Crystal & System & Theory & Remark & Distance from Au to As (the 4 nearest As) [Å] & Stretching force constant between Au and As (the 4 nearest As) [eV/Å²] \\
\hline
GaAs (gallium(III) arsenide) & point defect Au$_\text{Ga}$, charge state -2 & DFT-PBEsol & from a small supercell, whose images affect the defect strongly & 2.47 & 5.7 \\